Computed values

gas-phase transition state leading from Rh(CH2CHCH2)(CO)2 and HF to the oxidative-addition product RhH(CH2CHCH2)F(CO)2, singlet path by ωB97X-D3(BJ) -> d(F–H) of the breaking bond 1.50 Å, F–H Mayer BO (bond being broken) 0.23, d(Rh–F) of the forming bond 2.17 Å, BO_Mayer(Rh–F) of the forming bond 0.44, d(Rh–H) of the forming bond 1.56 Å, BO_Mayer(Rh–H) of the forming bond 0.67
the gas-phase oxidative addition Ru(C6H6) + HF → RuH(C6H6)F by ωB97X-D3(BJ) -> F–H distance in the product (broken bond) 2.48 Å, Mayer bond order between the formerly bonded F and H atoms in the product 0.00, length of the newly formed Ru–F bond in the product 1.92 Å, Mayer bond order of the new Ru-F bond in the product 0.66, length of the newly formed Ru–H bond in the product 1.60 Å, Mayer bond order of the new Ru-H bond in the product 0.93